Q: What does HSEsol give for Ba2OTe (space group No. 129)?
A: The static dielectric constant is 12.